Calculated properties

amorphous SiO2 surface bearing 4.1 OH groups per nm², Mo(CO)6 adsorbed on a full inhibitor layer of trimethoxy(phenyl)silane (bound by SiPh(OMe)3 + H* → SiC8H11O2* + CH4O; 2.1 per nm²), 1.45 nm² cell by transition-state theory on r2SCAN+rVV10 (remark: not checked against measurements; one patch of a glass that a learned potential made; the slab has a lower form; with estimated vibrations) → k_B T² d ln k_des/dT for molecular desorption at 250 °C 0.52 eV, log10 of the prefactor of molecular desorption in s⁻¹ at 250 °C 16.4, log10 k_des (k_des in s⁻¹) for desorption of the intact molecule at 150 °C 10.2, log10 k_des (k_des in s⁻¹) for desorption of the intact molecule at 250 °C 11.4, log10 k_des (k_des in s⁻¹) for desorption of the intact molecule at 350 °C 12.2